Calculations on aqueous Si-N acid hydrolysis of Si(NH₂)₂F-NHSiH₃ (SiN cluster model) with H₃O⁺ (no further explicit waters, etchant at 1 mol/L, associative path) with PBE0-D3(BJ)/SMD//B3LYP-D4 (remark: this method missed its lab check; with so few waters the separated reactants lie too high, so the etchant seems too reactive) yield a complexation free energy at 25 °C (reactant complex minus separated reactants) of -75.0 kJ/mol, a Gibbs free energy of the first transition state (Si-O bond formation and H transfer) relative to the separated reactants at 25 °C of -15.9 kJ/mol, a free energy of intermediate 1 (adduct) at 25 °C with respect to the separated reactants of -139.9 kJ/mol, a ΔG(separated reactants → TS2) at 25 °C (H transfer) of -17.5 kJ/mol, a Gibbs free energy of the second intermediate (adduct) relative to the separated reactants at 25 °C of -116.0 kJ/mol and a ΔG‡ for Si-N bond cleavage via TS3 measured from the separated reactants at 25 °C of -86.5 kJ/mol. With PBE0-D3(BJ)/SMD//B3LYP-D4, we obtain for the aqueous-phase reaction of HF₂⁻ with Si(SiH₃)F₂-SiH₃ (Si cluster model) that breaks the Si-Si bond (3 further explicit waters, etchant at 1 mol/L, associative path) (remark: this method missed its lab check) a complexation free energy at 25 °C (reactant complex minus separated reactants) of 28.5 kJ/mol, a free energy of intermediate 1 (adduct) at 25 °C with respect to the separated reactants of 4.1 kJ/mol, a relative Gibbs energy of TS2 (Si-F formation and H transfer, 25 °C, separated reactants = 0) of 42.2 kJ/mol, a Gibbs free energy of the second intermediate (adduct) relative to the separated reactants at 25 °C of 32.7 kJ/mol, a Gibbs energy of the third transition state relative to the separated reactants (Si-Si breaks, 25 °C) of 68.1 kJ/mol and a Gibbs free energy change ΔG from the free reactants to the 3rd intermediate (bond broken, central atom bearing a new group) at 25 °C of 35.1 kJ/mol.